Simulation summary

amorphous In-Zn oxide (In:Zn = 1:1), O atom (neighbours In at 2.12 Å (which has 6 O), In at 2.18 Å (6 O), In at 2.27 Å (6 O), In at 2.45 Å (6 O)), defect-free, quenched sample 5 by r²SCAN (remark: not checked against measurements; a learned potential made the glass) → initial-state chemical shift of the O 1s binding energy from its mean in the defect-free film 0.31 eV
amorphous 3:2:1 indium-gallium-zinc oxide, O atom (bonded to 3 In and 1 Zn; 3.17 Å from the defect) at an O vacancy (charge +2; the missing O was bonded to 2 In and 1 Ga; nearest metals Ga at 2.1 Å, In at 2.4 Å, In at 2.4 Å, In at 3.5 Å and Ga at 3.7 Å) by r²SCAN (remark: not checked against measurements; a learned potential made the glass; without the cell's charged background, about 0.2 eV higher per unit of positive charge; with the core hole its sign may differ) → initial-state chemical shift of the O 1s binding energy from its mean in the defect-free film -0.22 eV, O 1s binding energy shift in the initial-state approximation, relative to the same atom without the defect 0.21 eV
am-Ga2O3, O atom (bonded to 3 Ga; 3.18 Å from the defect) at an O vacancy (charge 0; the missing O was bonded to 3 Ga; nearest metals Ga at 1.5 Å, Ga at 1.6 Å, Ga at 2.1 Å, Ga at 3.2 Å and Ga at 3.4 Å) by r²SCAN (remark: not checked against measurements; a learned potential made the glass; with the core hole its sign may differ) → initial-state chemical shift of the O 1s binding energy from its mean in the defect-free film 0.30 eV, O 1s binding energy shift in the initial-state approximation, relative to the same atom without the defect -0.17 eV
amorphous In-Zn-O with In:Zn = 1:2, O atom (bonded to 2 In and 2 Zn; 3.00 Å from the defect) at an O vacancy (charge +2; the missing O was bonded to 1 In and 3 Zn; nearest metals Zn at 2.1 Å, Zn at 2.3 Å, In at 2.6 Å, Zn at 2.9 Å and Zn at 2.9 Å) by r²SCAN (remark: not checked against measurements; a learned potential made the glass; without the cell's charged background, about 0.2 eV higher per unit of positive charge; with the core hole its sign may differ) → initial-state chemical shift of the O 1s binding energy from its mean in the defect-free film 0.58 eV, O 1s binding energy shift in the initial-state approximation, relative to the same atom without the defect 0.30 eV
amorphous In-Ga-Zn oxide (In:Ga:Zn = 1:4:1), O atom (bonded to 2 Ga and 1 Zn; 2.88 Å from the defect) at an O vacancy (charge +2; the missing O was bonded to 3 Ga; nearest metals Ga at 2.4 Å, Ga at 2.7 Å, Ga at 2.9 Å, Ga at 3.3 Å and Ga at 3.5 Å) by r²SCAN (remark: not checked against measurements; a learned potential made the glass; without the cell's charged background, about 0.2 eV higher per unit of positive charge; with the core hole its sign may differ) → initial-state chemical shift of the O 1s binding energy from its mean in the defect-free film -0.07 eV, O 1s binding energy shift in the initial-state approximation, relative to the same atom without the defect 0.24 eV
amorphous In-Zn-O with In:Zn = 2:1, O atom (neighbours In at 2.08 Å (which has 6 O), In at 2.12 Å (5 O), In at 2.14 Å (5 O)), quenched, defect-free, sample ID 4 by r²SCAN (remark: not checked against measurements; a learned potential made the glass) → initial-state chemical shift of the O 1s binding energy from its mean in the defect-free film -0.64 eV
amorphous In-Zn-O with In:Zn = 5:1, O atom (bonded to 3 In; 3.92 Å from the defect) at interstitial H (charge -1; as H on metal; nearest metals In at 1.8 Å, In at 2.2 Å, In at 2.8 Å, In at 3.0 Å and In at 3.3 Å) by r²SCAN (remark: not checked against measurements; a learned potential made the glass; the structure isn't a minimum in HSE06; usually not the lowest form at this charge; without the cell's charged background, about 0.2 eV higher per unit of positive charge; with the core hole its sign may differ) → initial-state chemical shift of the O 1s binding energy from its mean in the defect-free film -0.20 eV, O 1s binding energy shift in the initial-state approximation, relative to the same atom without the defect 0.08 eV
amorphous 4:2:3 indium-gallium-zinc oxide, O atom (bonded to 1 In, 1 Ga and 1 Zn; to 1 In, 1 Ga and 2 Zn without the defect; 3.20 Å from the defect) at an O vacancy with one H 3.7 Å away (charge -1; as H on metal; the missing O was bonded to 1 In, 1 Ga and 2 Zn; the metals nearest to the vacant site are Zn at 1.6 Å, In at 2.0 Å, In at 2.2 Å, Zn at 2.3 Å and Ga at 3.0 Å) by r²SCAN (remark: not checked against measurements; a learned potential made the glass; it may ionize in a larger cell; metals trap two of the electrons, and in HSE06 such forms are almost never as stable as charge +1; without the cell's charged background, about 0.2 eV higher per unit of positive charge; with the core hole its sign may differ) → initial-state chemical shift of the O 1s binding energy from its mean in the defect-free film -0.51 eV, O 1s binding energy shift in the initial-state approximation, relative to the same atom without the defect -0.40 eV
amorphous 4:1:1 indium-gallium-zinc oxide, O atom (bonded to 4 In; 3.46 Å from the defect) at interstitial H (charge +1; as a hydroxyl; nearest metals In at 2.7 Å, Zn at 2.7 Å, Zn at 2.8 Å, In at 2.8 Å and In at 2.9 Å) by r²SCAN (remark: not checked against measurements; a learned potential made the glass; without the cell's charged background, about 0.2 eV higher per unit of positive charge; with the core hole its sign may differ) → initial-state chemical shift of the O 1s binding energy from its mean in the defect-free film -0.08 eV, O 1s binding energy shift in the initial-state approximation, relative to the same atom without the defect 0.30 eV
amorphous Ga-Zn-O with Ga:Zn = 2:1, O atom (bonded to 2 Ga and 1 Zn; 3.94 Å from the defect) at an O vacancy with one H 2.6 Å away (charge -1; as H on metal; the missing O was bonded to 3 Ga; the metals nearest to the vacant site are Ga at 1.4 Å, Ga at 1.6 Å, Ga at 2.2 Å, Ga at 3.4 Å and Zn at 3.4 Å) by r²SCAN (remark: not checked against measurements; a learned potential made the glass; metals trap two of the electrons; without the cell's charged background, about 0.2 eV higher per unit of positive charge; with the core hole its sign may differ) → initial-state chemical shift of the O 1s binding energy from its mean in the defect-free film -0.66 eV, O 1s binding energy shift in the initial-state approximation, relative to the same atom without the defect -0.23 eV
amorphous InGaZnO4 cooled from the melt at 3 K/ps, O atom (bonded to 2 In, 1 Ga and 1 Zn; 3.57 Å from the defect) at an O vacancy with one H 2.9 Å away (charge -1; as H on metal; the missing O was bonded to 3 In; the metals nearest to the vacant site are In at 1.9 Å, In at 1.9 Å, In at 2.0 Å, Zn at 2.9 Å and Ga at 3.5 Å) by r²SCAN (remark: not checked against measurements; a learned potential made the glass; metals trap two of the electrons, and in HSE06 such forms are almost never as stable as charge +1; includes a lasting rearrangement of the glass; without the cell's charged background, about 0.2 eV higher per unit of positive charge; with the core hole its sign may differ) → initial-state chemical shift of the O 1s binding energy from its mean in the defect-free film 0.16 eV, O 1s binding energy shift in the initial-state approximation, relative to the same atom without the defect -0.01 eV
amorphous In-Ga-O with In:Ga = 1:2, O atom (bonded to 2 In and 2 Ga; to 1 In and 2 Ga without the defect; 3.80 Å from the defect) at interstitial H (charge -1; as a hydroxyl; nearest metals Ga at 2.5 Å, Ga at 2.6 Å, In at 2.6 Å, Ga at 2.8 Å and In at 2.8 Å) by r²SCAN (remark: not checked against measurements; a learned potential made the glass; metals trap two of the electrons, and in HSE06 such forms are almost never as stable as charge +1; includes a lasting rearrangement of the glass; without the cell's charged background, about 0.2 eV higher per unit of positive charge; with the core hole its sign may differ) → initial-state chemical shift of the O 1s binding energy from its mean in the defect-free film -0.38 eV, O 1s binding energy shift in the initial-state approximation, relative to the same atom without the defect 0.29 eV
amorphous Ga-Zn oxide (Ga:Zn = 1:1), O atom (bonded to 2 Ga and 1 Zn; 2.91 Å from the defect) at interstitial H (charge -1; as H on metal; nearest metals Zn at 1.7 Å, Zn at 1.7 Å, Zn at 3.2 Å, Ga at 3.3 Å and Ga at 3.3 Å) by r²SCAN (remark: not checked against measurements; a learned potential made the glass; usually not the lowest form at this charge; without the cell's charged background, about 0.2 eV higher per unit of positive charge; with the core hole its sign may differ) → initial-state chemical shift of the O 1s binding energy from its mean in the defect-free film 0.23 eV, O 1s binding energy shift in the initial-state approximation, relative to the same atom without the defect 0.00 eV
amorphous In-Ga oxide (In:Ga = 3:1), O atom (bonded to 4 In; 3.62 Å from the defect) at interstitial H (charge -1; as a hydroxyl; nearest metals In at 2.6 Å, In at 2.6 Å, In at 2.7 Å, In at 2.7 Å and In at 3.1 Å) by r²SCAN (remark: not checked against measurements; a learned potential made the glass; metals trap two of the electrons, and in HSE06 such forms are almost never as stable as charge +1; includes a lasting rearrangement of the glass; without the cell's charged background, about 0.2 eV higher per unit of positive charge; with the core hole its sign may differ) → initial-state chemical shift of the O 1s binding energy from its mean in the defect-free film -0.19 eV, O 1s binding energy shift in the initial-state approximation, relative to the same atom without the defect -0.32 eV
amorphous Ga-Zn oxide (Ga:Zn = 1:5), O atom (bonded to 1 Ga and 2 Zn; 2.17 Å from the defect) at interstitial H (charge -1; as a hydroxyl; nearest metals Ga at 2.3 Å, Zn at 2.6 Å, Zn at 2.7 Å, Ga at 2.7 Å and Ga at 3.4 Å) by r²SCAN (remark: not checked against measurements; a learned potential made the glass; metals trap two of the electrons, and in HSE06 such forms are almost never as stable as charge +1; without the cell's charged background, about 0.2 eV higher per unit of positive charge; with the core hole its sign may differ) → initial-state chemical shift of the O 1s binding energy from its mean in the defect-free film -0.55 eV, O 1s binding energy shift in the initial-state approximation, relative to the same atom without the defect -0.01 eV
amorphous 1:1:2 indium-gallium-zinc oxide, O atom (bonded to 1 In, 1 Ga and 2 Zn; 2.82 Å from the defect) at an O vacancy holding one H (charge +1; as H on metal; the missing O was bonded to 2 In and 2 Zn; nearest metals Zn at 1.7 Å, In at 2.2 Å, In at 2.5 Å, Zn at 2.7 Å and Ga at 3.2 Å) by r²SCAN (remark: not checked against measurements; a learned potential made the glass; without the cell's charged background, about 0.2 eV higher per unit of positive charge; with the core hole its sign may differ) → initial-state chemical shift of the O 1s binding energy from its mean in the defect-free film 0.49 eV, O 1s binding energy shift in the initial-state approximation, relative to the same atom without the defect 0.26 eV
amorphous 2:3:1 indium-gallium-zinc oxide, O atom (bonded to 1 In, 1 Ga and 2 Zn; 2.79 Å from the defect) at interstitial H (charge -1; as H on metal; nearest metals Zn at 1.7 Å, Zn at 2.0 Å, In at 2.4 Å, In at 2.8 Å and Ga at 3.6 Å) by r²SCAN (remark: not checked against measurements; a learned potential made the glass; usually not the lowest form at this charge; includes a lasting rearrangement of the glass; without the cell's charged background, about 0.2 eV higher per unit of positive charge; with the core hole its sign may differ) → initial-state chemical shift of the O 1s binding energy from its mean in the defect-free film -0.02 eV, O 1s binding energy shift in the initial-state approximation, relative to the same atom without the defect -0.12 eV
amorphous In-Zn oxide (In:Zn = 1:3), O atom (bonded to 3 In and 1 Zn; 3.10 Å from the defect) at interstitial H (charge +1; as a hydroxyl; nearest metals Zn at 2.3 Å, Zn at 2.5 Å, In at 2.6 Å, In at 2.9 Å and Zn at 2.9 Å) by r²SCAN (remark: not checked against measurements; a learned potential made the glass; includes a lasting rearrangement of the glass; without the cell's charged background, about 0.2 eV higher per unit of positive charge; with the core hole its sign may differ) → initial-state chemical shift of the O 1s binding energy from its mean in the defect-free film -0.19 eV, O 1s binding energy shift in the initial-state approximation, relative to the same atom without the defect -0.21 eV
amorphous In-Ga-O with In:Ga = 1:5, O atom (bonded to 2 In and 2 Ga; to 2 In and 1 Ga without the defect; 3.12 Å from the defect) at interstitial H (charge -1; as a hydroxyl; nearest metals Ga at 2.3 Å, Ga at 2.6 Å, In at 2.7 Å, Ga at 2.8 Å and Ga at 3.1 Å) by r²SCAN (remark: not checked against measurements; a learned potential made the glass; metals trap two of the electrons, and in HSE06 such forms are almost never as stable as charge +1; without the cell's charged background, about 0.2 eV higher per unit of positive charge; with the core hole its sign may differ) → initial-state chemical shift of the O 1s binding energy from its mean in the defect-free film -0.39 eV, O 1s binding energy shift in the initial-state approximation, relative to the same atom without the defect -0.56 eV
amorphous In-Zn oxide (In:Zn = 1:5), O atom (bonded to 4 Zn; 2.79 Å from the defect) at an O vacancy holding two H (charge 0; as two H on metals; the missing O was bonded to 2 In and 2 Zn; nearest metals Zn at 1.9 Å, In at 2.2 Å, In at 2.5 Å, Zn at 2.7 Å and Zn at 3.6 Å) by r²SCAN (remark: not checked against measurements; a learned potential made the glass; with the core hole its sign may differ) → initial-state chemical shift of the O 1s binding energy from its mean in the defect-free film 0.50 eV, O 1s binding energy shift in the initial-state approximation, relative to the same atom without the defect 0.42 eV
amorphous 5:1:6 indium-gallium-zinc oxide, O atom (bonded to 2 In and 1 Zn; 3.06 Å from the defect) at an O vacancy holding two H (charge +2; as one H on metal and a hydroxyl; the missing O was bonded to 2 In and 1 Ga; nearest metals Ga at 1.8 Å, In at 2.3 Å, In at 2.4 Å, Zn at 3.4 Å and Zn at 3.7 Å) by r²SCAN (remark: not checked against measurements; a learned potential made the glass; without the cell's charged background, about 0.2 eV higher per unit of positive charge; with the core hole its sign may differ) → initial-state chemical shift of the O 1s binding energy from its mean in the defect-free film 0.53 eV, O 1s binding energy shift in the initial-state approximation, relative to the same atom without the defect 0.11 eV
amorphous Ga-Zn-O with Ga:Zn = 1:2, O atom (bonded to 1 Ga and 3 Zn; 3.61 Å from the defect) at interstitial H (charge -1; as a hydroxyl; nearest metals Zn at 2.4 Å, Ga at 2.6 Å, Zn at 2.6 Å, Ga at 2.6 Å and Zn at 3.0 Å) by r²SCAN (remark: not checked against measurements; a learned potential made the glass; metals trap two of the electrons, and in HSE06 such forms are almost never as stable as charge +1; without the cell's charged background, about 0.2 eV higher per unit of positive charge; with the core hole its sign may differ) → initial-state chemical shift of the O 1s binding energy from its mean in the defect-free film 0.30 eV, O 1s binding energy shift in the initial-state approximation, relative to the same atom without the defect -0.24 eV
amorphous 3:1:1 indium-gallium-zinc oxide, O atom (bonded to 4 In; 3.53 Å from the defect) at an O vacancy (charge +2; the missing O was bonded to 4 In; nearest metals In at 2.2 Å, In at 2.5 Å, In at 2.6 Å, In at 2.7 Å and In at 3.1 Å) by r²SCAN (remark: not checked against measurements; a learned potential made the glass; without the cell's charged background, about 0.2 eV higher per unit of positive charge; with the core hole its sign may differ) → initial-state chemical shift of the O 1s binding energy from its mean in the defect-free film 0.18 eV, O 1s binding energy shift in the initial-state approximation, relative to the same atom without the defect 0.19 eV
amorphous 1:2:1 indium-gallium-zinc oxide, O atom (bonded to 1 In, 1 Ga and 2 Zn; 3.42 Å from the defect) at an O vacancy with one H 3.9 Å away (charge -1; as H on metal; the missing O was bonded to 1 In, 2 Ga and 1 Zn; the metals nearest to the vacant site are Ga at 1.8 Å, In at 2.0 Å, In at 2.2 Å, Zn at 2.5 Å and In at 3.2 Å) by r²SCAN (remark: not checked against measurements; a learned potential made the glass; the structure isn't a minimum in HSE06; metals trap two of the electrons, and in HSE06 such forms are almost never as stable as charge +1; without the cell's charged background, about 0.2 eV higher per unit of positive charge; with the core hole its sign may differ) → initial-state chemical shift of the O 1s binding energy from its mean in the defect-free film 0.59 eV, O 1s binding energy shift in the initial-state approximation, relative to the same atom without the defect 0.38 eV
amorphous Ga-Zn-O with Ga:Zn = 5:1, O atom (bonded to 3 Ga; 2.55 Å from the defect) at an O vacancy holding one H (charge -1; as H on metal; the missing O was bonded to 3 Ga; nearest metals Ga at 1.8 Å, Ga at 1.8 Å, Ga at 2.5 Å, Ga at 3.4 Å and Ga at 3.7 Å) by r²SCAN (remark: not checked against measurements; a learned potential made the glass; metals trap two of the electrons; without the cell's charged background, about 0.2 eV higher per unit of positive charge; with the core hole its sign may differ) → initial-state chemical shift of the O 1s binding energy from its mean in the defect-free film -0.22 eV, O 1s binding energy shift in the initial-state approximation, relative to the same atom without the defect 0.01 eV
amorphous 3:1:2 indium-gallium-zinc oxide, O atom (bonded to 3 In and 1 Ga; 2.69 Å from the defect) at an O vacancy with one H 2.1 Å away (charge -1; as H on metal; the missing O was bonded to 3 In; the metals nearest to the vacant site are In at 1.8 Å, In at 2.1 Å, In at 2.5 Å, In at 3.7 Å and In at 3.7 Å) by r²SCAN (remark: not checked against measurements; a learned potential made the glass; the structure isn't a minimum in HSE06; it may ionize in a larger cell; metals trap two of the electrons, and in HSE06 such forms are almost never as stable as charge +1; without the cell's charged background, about 0.2 eV higher per unit of positive charge; with the core hole its sign may differ) → initial-state chemical shift of the O 1s binding energy from its mean in the defect-free film -0.36 eV, O 1s binding energy shift in the initial-state approximation, relative to the same atom without the defect -0.16 eV
amorphous 1:3:6 indium-gallium-zinc oxide, O atom (neighbours Ga at 1.83 Å (which has 4 O), Zn at 1.93 Å (4 O), Zn at 1.98 Å (4 O); 2.61 Å from the defect) at interstitial H (charge -1; as H on metal; nearest metals Ga at 1.6 Å, Ga at 2.0 Å, Ga at 2.9 Å, In at 3.0 Å and Zn at 3.3 Å) by r²SCAN (remark: not checked against measurements; a learned potential made the glass; usually not the lowest form at this charge; without the cell's charged background, about 0.2 eV higher per unit of positive charge; with the core hole its sign may differ) → initial-state chemical shift of the O 1s binding energy from its mean in the defect-free film -0.46 eV, O 1s binding energy shift in the initial-state approximation, relative to the same atom without the defect -0.87 eV
am-In2O3, O atom (bonded to 4 In; 3.41 Å from the defect) at an O vacancy (charge +2; the missing O was bonded to 4 In; nearest metals In at 2.3 Å, In at 2.5 Å, In at 2.5 Å, In at 2.7 Å and In at 3.7 Å) by r²SCAN (remark: not checked against measurements; a learned potential made the glass; without the cell's charged background, about 0.2 eV higher per unit of positive charge; with the core hole its sign may differ) → initial-state chemical shift of the O 1s binding energy from its mean in the defect-free film 0.51 eV, O 1s binding energy shift in the initial-state approximation, relative to the same atom without the defect 0.26 eV
amorphous In-Ga-O with In:Ga = 1:1, O atom (bonded to 2 In and 1 Ga; 2.97 Å from the defect) at interstitial H (charge +1; as a hydroxyl; nearest metals Ga at 2.5 Å, In at 2.7 Å, In at 2.7 Å, Ga at 2.8 Å and In at 3.1 Å) by r²SCAN (remark: not checked against measurements; a learned potential made the glass; without the cell's charged background, about 0.2 eV higher per unit of positive charge; with the core hole its sign may differ) → initial-state chemical shift of the O 1s binding energy from its mean in the defect-free film 0.15 eV, O 1s binding energy shift in the initial-state approximation, relative to the same atom without the defect 0.02 eV
amorphous 2:1:1 indium-gallium-zinc oxide, O atom (bonded to 2 In and 1 Ga; 2.84 Å from the defect) at an O vacancy with one H 2.1 Å away (charge -1; as H on metal; the missing O was bonded to 2 In and 1 Ga; the metals nearest to the vacant site are Ga at 1.5 Å, In at 1.7 Å, In at 2.3 Å, Ga at 3.8 Å and In at 3.9 Å) by r²SCAN (remark: not checked against measurements; a learned potential made the glass; metals trap two of the electrons, and in HSE06 such forms are almost never as stable as charge +1; without the cell's charged background, about 0.2 eV higher per unit of positive charge; with the core hole its sign may differ) → initial-state chemical shift of the O 1s binding energy from its mean in the defect-free film -0.27 eV, O 1s binding energy shift in the initial-state approximation, relative to the same atom without the defect -0.06 eV
amorphous 10:1:1 indium-gallium-zinc oxide, O atom (bonded to 1 In, 1 Ga and 1 Zn; to 2 In, 1 Ga and 1 Zn without the defect; 2.88 Å from the defect) at an O vacancy holding two H (charge 0; as two H on metals; the missing O was bonded to 2 Ga and 1 Zn; nearest metals Ga at 1.6 Å, Ga at 2.1 Å, Zn at 2.1 Å, Ga at 3.2 Å and In at 3.5 Å) by r²SCAN (remark: not checked against measurements; a learned potential made the glass; includes a lasting rearrangement of the glass; with the core hole its sign may differ) → initial-state chemical shift of the O 1s binding energy from its mean in the defect-free film -0.59 eV, O 1s binding energy shift in the initial-state approximation, relative to the same atom without the defect -0.52 eV
amorphous In-Ga-Zn oxide (In:Ga:Zn = 1:1:4), O atom (bonded to 1 Ga and 3 Zn; 3.88 Å from the defect) at interstitial H (charge -1; as a hydroxyl; nearest metals Zn at 2.5 Å, Zn at 2.5 Å, Zn at 2.5 Å, Zn at 2.8 Å and Ga at 3.2 Å) by r²SCAN (remark: not checked against measurements; a learned potential made the glass; it may ionize in a larger cell; metals trap two of the electrons, and in HSE06 such forms are almost never as stable as charge +1; without the cell's charged background, about 0.2 eV higher per unit of positive charge; with the core hole its sign may differ) → initial-state chemical shift of the O 1s binding energy from its mean in the defect-free film -0.38 eV, O 1s binding energy shift in the initial-state approximation, relative to the same atom without the defect 0.00 eV